{"compound": "NiSnO₃ (nickel tin oxide)", "space_group": "R3c", "method": "r2SCAN+U", "density [g cm⁻³]": 6.79, "energy relative to competing phases [meV/atom]": 22}
{"compound": "orthorhombic Mo₃Al₂O₁₂", "method": "HSE06 hybrid DFT", "cell volume per atom [Å3/atom]": 15.4}
{"compound": "LiIrO₃ (lithium iridium oxide)", "space_group": "C2/m", "method": "r2SCAN meta-GGA", "shear modulus G [GPa]": 33, "tensile modulus [GPa]": 90}
{"compound": "TaGa₂Si (tantalum gallium silicide)", "space_group": "Cmmm", "system": "(110) face", "method": "DFT (PBEsol)", "E_surf [J/m2]": 0.64}
{"compound": "La₂O₄", "space_group": "C2/m", "method": "r2SCAN meta-GGA", "cell volume per atom [Å3/atom]": 15.5}
{"compound": "NiVO₃ (nickel vanadium oxide)", "space_group": "Cmcm", "method": "r2SCAN meta-GGA", "B_0 [GPa]": 132}
{"compound": "TiSO₆H₂", "space_group": "P1̄", "system": "gap: G0W0", "method": "the Bethe-Salpeter equation (on r2SCAN's bands, from G0W0's gap)", "calculated energy of the lowest optically active exciton (with E_g from G0W0) [eV]": 4.51}
{"compound": "Ta2Co2AlSb", "space_group": "I-42d", "method": "HSE06 hybrid DFT", "calculated E_g (direct) [eV]": 1.37}
{"compound": "Ca₇Cu₈NiO₁₆ (calcium copper nickel oxide)", "space_group": "Amm2", "method": "r2SCAN+U", "ΔH_f [eV/atom]": -1.88}
{"compound": "MgAl2O4", "space_group": "P4122", "system": "(110) surface", "method": "r2SCAN meta-GGA", "E_surf [J/m2]": 1.46, "experiment": "MgAl2O4 (spinel, Fd-3m): mean surface energy = 1.8 J/m² (surface enthalpy, derived indirectly, oxide melt solution calorimetry)"}
{"compound": "Mn4AlSi3N8", "space_group": "P1", "system": "neutral N vacancy", "method": "r2SCAN with the RPA's correction", "nitrogen vacancy energy E_vac with the random-phase approximation (RPA) correction [eV]": 2.02}
{"compound": "Ce₃CdAlS₇ (cerium cadmium aluminum sulfide)", "space_group": "P6₃", "method": "r2SCAN meta-GGA", "shear modulus G [GPa]": 27, "tensile modulus [GPa]": 68}
{"compound": "Zr₂ScO₄N", "space_group": "Cmcm", "method": "r2SCAN meta-GGA", "magnetic moment [μB per atom]": 0.00}
{"compound": "MoSeS", "space_group": "P3̄m1", "method": "a fit to the RPA's screening (on r2SCAN's bands)", "screening wavenumber [Å⁻¹]": 1.35}
{"compound": "CaAl2Te4", "space_group": "I422", "method": "HSE06 hybrid DFT", "calculated VBM–CBM gap [eV]": 2.06}
{"compound": "NaFe7Co16Sn7P", "space_group": "F-43m", "method": "r2SCAN meta-GGA", "ΔH_f [eV/atom]": -0.05}
{"compound": "Ni₂Si₃P₃", "space_group": "R3̄", "method": "r2SCAN meta-GGA", "B_0 [GPa]": 131}
{"compound": "α-Bi₄Rh", "method": "r2SCAN+rVV10", "ΔH_f [eV/atom]": -0.14}
{"compound": "Rb₃GdSc₂O₆ (rubidium gadolinium scandium oxide)", "space_group": "P6₃/mcm", "system": "(112̄2) face", "method": "r2SCAN meta-GGA", "E_surf [J/m2]": 0.72}
{"compound": "chalcopyrite CaGeN₂", "method": "r2SCAN meta-GGA", "remark": "no self-trapped carrier was found", "E_ST (hole) [eV]": 0.00}
{"compound": "Ni2Co3Te8", "space_group": "P-3m1", "method": "r2SCAN meta-GGA", "ΔH_f [eV/atom]": -0.16}
{"compound": "Ni₃MnO₆ (nickel manganese oxide)", "space_group": "R3", "method": "HSE06 hybrid DFT", "calculated E_g (direct) [eV]": 2.50, "density [g cm⁻³]": 5.90, "energy relative to competing phases [meV/atom]": 82}
{"compound": "YRu₂B₂ (yttrium ruthenium boride)", "space_group": "Fddd", "system": "(111) face", "method": "r2SCAN meta-GGA", "WF [eV]": 3.42}
{"compound": "NaNO₃ (001)", "space_group": "P2₁/m", "method": "r2SCAN+rVV10", "remark": "perhaps lowered by a distortion", "E_surf [J/m2]": 0.25}
{"compound": "Co₈Mo₆WTiSi₈", "space_group": "Pm", "method": "r2SCAN meta-GGA", "calculated VBM–CBM gap [eV]": 0.00}
{"compound": "Ni₃PdB₂ (nickel palladium boride)", "space_group": "Fmm2", "system": "(100) face, slab: large", "method": "r2SCAN meta-GGA", "r2SCAN E_ad(H₂O) [eV]": -0.43}
{"compound": "Cu₃Ce₂Sr₁₀O₆N₆", "space_group": "Immm", "method": "r2SCAN meta-GGA", "density [g cm⁻³]": 5.43, "energy relative to competing phases [meV/atom]": 49, "cohesion energy [eV/atom]": 4.90, "DOS at E_F [per eV per atom]": 0.22}
{"compound": "matlockite-type BiOBr (001)", "method": "r2SCAN+rVV10", "E_surf [J/m2]": 0.16}
{"compound": "Co₃AlSi₅ (cobalt aluminum silicide)", "space_group": "C2/c", "method": "r2SCAN meta-GGA", "shear modulus G [GPa]": 63, "tensile modulus [GPa]": 169}
{"compound": "In₈Ag₈AsTe₇S₇At", "space_group": "P1", "system": "no spin", "method": "HSEsol", "cell volume per atom [Å3/atom]": 28.5}
{"compound": "LaTiF₇ (lanthanum titanium fluoride)", "space_group": "P2₁", "method": "r2SCAN meta-GGA", "magnetic moment [μB per atom]": 0.00}
{"compound": "Hf3Ir2CuInSb2", "space_group": "Imm2", "system": "(010) surface", "method": "DFT (PBEsol)", "ionisation energy [eV]": 4.05}